DFT-PBEsol gives FeCoSi (Pnma) an electronic DOS in a window of about ±0.4 eV centered on the Fermi energy of 1.122 states/eV per atom, a spin polarization P close to the Fermi level of -29.28 % and a largest atomic spin magnetic moment of 1.512 μB.
DFT-PBEsol gives a gallium atom occupying an indium lattice site (site 1 of 2) in indium(III) antimonide (Cmcm, No. 63) (doped with 16.7% gallium) (remark: doubtful: it relaxed to a cell whose proportions differ from the given one's by over 8%) an electronic DOS in a window of about ±0.4 eV centered on the Fermi energy of 0.408 states/eV per atom.
r2SCAN+SOC gives MoWTa2C4 (P3m1, No. 156) an electronic DOS in a window of about ±0.4 eV centered on the Fermi energy of 0.464 states/eV per atom.
r2SCAN+rVV10 gives a hafnium atom occupying a titanium lattice site (next to 8 Ir and 4 Ti) in Ir6MnTi5 (P2/m, No. 10) (1 out of 10) (remark: not the ground state) an electronic DOS in a window of about ±0.4 eV centered on the Fermi energy of 0.576 states/eV per atom, a spin polarization P close to the Fermi level of -3.01 %, a net μ_spin per cell of 9.182 μB and a largest atomic spin magnetic moment of 3.991 μB.